Calculations on tetragonal YPt2GaSi (space group P4/nmm) with r²SCAN yield a reflectance at 450 nm of 41 %, a reflectance at 550 nm of 48 %, a reflectance at 633 nm of 56 % and a reflectance at 650 nm of 59 %.